r2SCAN+rVV10 gives the silver interstitial (Ag_i) in ordered ZnTe0.5Se0.5 (space group R3m) a ΔV_rel(Ag_i) of 20.2 Å^3 and a change in total magnetic moment of the cell on adding one Ag atom of 0.00 Bohr magnetons.
RPA, on RPBE's structures gives a (0001)-oriented surface of Ba5Ga5Pb (space group P-6m2) a CO adsorption energy E_ads calculated within the random-phase approximation (RPA) of -0.39 eV.
DFT (r2SCAN) gives CuCd24Zn7O32 (space group Cm) a formation energy per atom of -1.2 eV atom⁻¹.
hybrid DFT (HSE06) gives a neutral selenium-site vacancy (VSe) in Cs2CdSe2 (space group Ibam) a vacancy-induced change in total magnetic moment of 0.00 Bohr magnetons.
r2SCANh predicts that YMoO3 (space group Pnma) has a formation energy per atom of -2.9 eV atom⁻¹.
r2SCAN+rVV10, against HSE06's band edges gives interstitial H in MgHg2CdSe4 (space group I-42m) a formation energy of H_i⁺ at the VBM of 0.40 eV.
RPBE gives the (110) surface of YHgCd2 (space group Cmcm) an E_ads(H) from RPBE of 0.02 eV.
hybrid DFT (HSE06) gives BaLu2O4 (space group Cmcm) a calculated direct gap E_g^dir of 4.43 eV.
the study of a defect (r2SCAN+rVV10, against HSE06's band edges, with one trapped carrier's self-interaction removed) predicts that interstitial P in Mg2HgTe3 (space group Cc) has a defect formation energy for a midgap Fermi level, minimized over the allowed atomic chemical potentials of 2.25 eV and a midgap interstitial formation energy E_form relative to the elemental phase of 2.25 eV.
the study of a defect (r2SCAN, against HSE06's band edges, with one trapped carrier's self-interaction removed) predicts that potassium replacing magnesium (KMg) in rock-salt magnesium selenide (space group Fm-3m) has a defect formation energy for a midgap Fermi level, minimized over the allowed atomic chemical potentials of 0.91 eV.
DFT (r2SCAN) gives the (100) surface of YNi4Pt (space group Cmmm) a surface energy of 2.1 J m-2.
HSEsol gives In7SbAs8S32 (space group I-4) a calculated energy band gap of 1.7 eV.
r2SCAN+rVV10 gives sodium orthothioborate (Na3BS3) (space group C2/c) a modulus of rigidity of 17 GPa and an E of 42 GPa.
hybrid DFT (HSE06) predicts that SrPb15Zr16O48 (space group Imm2) has an atomic volume of 14 A^3/atom.
r2SCAN+rVV10 predicts that La3Pd4 (space group R-3) has a modulus of rigidity of 17 GPa and an E of 48 GPa.
r2SCAN+rVV10 predicts that a (0001)-oriented surface of Hf2CSe MAX phase has a surface energy of 1.6 J m-2.